Calculated properties

ZrTaV₂Se₆ in P2₁
functional: r2SCAN+rVV10
remark: the magnetic order is undecided
largest atom-resolved magnetic moment: 2.08 Bohr magnetons
magnetic polarization J: 0.17 T
modulus of the electron spin polarization P(E_F): 26 %
energy of the lowest non-ferromagnetic order relative to the ferromagnetic state: -2 meV per magnetic atom